Simulation summary

Ir1 P2 in P2_1/c by r2SCAN → α_e 0.280, polaron binding energy E_pol (electron) 13 meV, polaron mass for electrons 0.88 m₀, hole Fröhlich parameter α_h 0.213, binding energy of the hole polaron 9.8 meV, m* (hole polaron) 0.46 m₀